r2SCAN predicts that a (011)-oriented surface of BaSr2FeO5 in Immm, #71 (a half-occupied layer of Ba termination above O) has a change in distance of the outermost Ba atoms from the slab midplane on relaxation of -0.30 Å.